compound	space group	system	theory	remark	result
cubic niobium	Im-3m	fully relaxed (110)[001] shear deformation	PBEsol	-	true stress in shear at 14% strain 3.92 GPa; true stress in shear at 17.5% strain 5.92 GPa; true stress in shear at 21% strain 8.37 GPa; true stress in shear at 24.5% strain 10.9 GPa; true stress in shear at 28% strain 13.3 GPa; true stress in shear at 31.5% strain 15.4 GPa
elementary step SiF3N(CH3)2* → N(CH3)2* + SiF3* over (Ni,Si)-terminated NiSi(010) indexed with b < a < c	-	-	RPBE//rev-vdW-DF2	not checked against measurements	energy of reaction with all species adsorbed separately -0.73 eV
SiO2 (amorphous, ordinary density, from bond switching)	-	one Cl2 molecule	r2SCAN+rVV10	not checked against measurements; the glass is a bond-switching model	median over 5 cells of the minimum solution energy (relative to the free gas, negative if bound) -0.50 eV; median solution energy over 5 cells with zero-point correction (most favourable site in each, relative to the free gas, negative if bound) -0.47 eV
amorphous Ga-Zn oxide (Ga:Zn = 2:1)	-	Ga atom (neighbours O at 1.87, 1.88, 1.99 and 2.00 Å; H at 1.63 Å; nearest metal Ga at 2.89 Å; 1.63 Å from the defect) at an O vacancy holding one H (charge -1; as H on metal; the missing O was bonded to 2 Ga and 1 Zn; nearest metals Zn at 1.8 Å, Ga at 1.8 Å, Ga at 2.4 Å, Ga at 3.0 Å and Ga at 3.2 Å)	r²SCAN	such values missed their lab check; a learned potential made the glass; it may ionize in a larger cell; metals trap two of the electrons	C_Q(⁷¹Ga) -7.6 MHz; asymmetry η_Q of the quadrupole coupling tensor 0.37
Sn_Cu substitutional defect in amorphous Cu50Zr50	-	site-averaged	RPBE on r2SCAN geometries	not checked against measurements; a learned potential made the glass	substitutional energy with respect to bulk tin and bulk copper -0.34 eV
NH2/NH-terminated β-Si3N4(0001) (6.0 NH2 nm⁻², 6.0 NH nm⁻²)	-	gain peak (mostly the antisymmetric C-H stretch of CH3 bonded to N) in the infrared difference spectrum (after less before, reacting groups only, field normal to the surface, 20 cm-1 line width) of the step N-Hf(NH2)(NMe2)2* + NH3 → N-Hf(NH2)2(NMe2)* + HNMe2 (earlier: Hf(NMe2)4 binds at N-H and loses NMe2 as HNMe2, then NH3 replaces the grafted group's NMe2 with NH2, releasing HNMe2), in-plane cell area of 1.5 nm²	r2SCAN+rVV10	such values missed their lab check in r2SCAN+rVV10; the product may have lower forms	harm. freq. 2944 cm^-1
amorphous mixed oxide of indium, gallium and zinc in the atomic proportions 4:1:1	-	O atom (bonded to 4 In; to 2 In and 1 Zn without the defect; 2.67 Å from the defect) at interstitial H (charge -1; as a hydroxyl; nearest metals Zn at 2.4 Å, In at 2.6 Å, In at 2.7 Å, In at 3.0 Å and In at 3.3 Å)	LAK on r2SCAN geometries	such values missed their lab check; a learned potential made the glass; metals trap two of the electrons, and in HSE06 such forms are almost never as stable as charge +1; includes a lasting rearrangement of the glass	electric quadrupole coupling constant C_Q of the O-17 nucleus -1.95 MHz
amorphous mixed oxide of indium, gallium and zinc in the atomic proportions 3:2:1	-	O atom (bonded to 2 Ga and 1 Zn at 1.86 to 1.90 Å), non-defective cell, melt-quench realization 8	r²SCAN	such values missed their lab check; a learned potential made the glass	electric quadrupole coupling constant C_Q of the O-17 nucleus 6.37 MHz; asymmetry η_Q of the quadrupole coupling tensor 0.30
Ga vacancy plus 2 H near the interface of Al2O3 on GaN(0001)	-	interface 1 (Al2O3 on Ga-polar GaN(0001)), 0.8 Å into the GaN	r²SCAN	one site in one model; the defect moves or rebonds away from this site; includes a wider rearrangement of the stack; not checked against measurements	E_B (positive = exothermic binding) from 2 atomic H, same charge +4 on both sides of the reaction 7.59 eV; E_B (positive = exothermic binding) from 2 atomic H, same charge +3 on both sides of the reaction 7.16 eV; E_B (positive = exothermic binding) from 2 atomic H, same charge +2 on both sides of the reaction 7.48 eV; binding energy relative to 2 free H atoms (positive if bound), Fermi level at the VBM of GaN 7.25 eV
cubic gallium phosphide	F-43m	P primary knock-on atom (PKA), struck atom bonded to 4 Ga, 15.7 eV transferred, single event, 144 atoms per cell, 0 K, initial momentum along [1 0.08 0.09], 55° off the direction to a bonded atom, Ga lying 4.3 Å downrange at a lateral offset of 1.4 Å	PBEsol on r2SCAN geometries	not checked against measurements	highest potential energy of any trajectory frame, referenced to the ideal crystal 11.55 eV
c-boron nitride	-	N-site vacancy (VN), N↑ − N↓ equivalent to 1 μB at q = 0 and 0 μB at q = -1	HISS + one-dimensional multiphonon theory with HSE06 coupling	a lower electronic state was found; from an extrapolated curve; other routes probably dominate; such values missed their lab check badly, and real capture can be far faster	hole-capture cross section of the -1 charge state at room temperature, direct multiphonon process 6.4e-24 cm²
the reaction Ru(acac)2(CO)2* → Ru(acac)(CO)2* + acac* on Al-terminated RuAl(100) precovered with 14.9 Al per nm²	-	1.61 nm² cell, acac: acetylacetonate	harmonic transition-state theory on r2SCAN+rVV10//rev-vdW-DF2	the same calculation in rev-vdW-DF2 missed its lab check on clean surfaces' barriers; the layer is metastable; DFT didn't follow the whole path; may be too fast, as any rise to the separated fragments isn't counted	log10 of the reactive sticking probability at 300 °C 0.0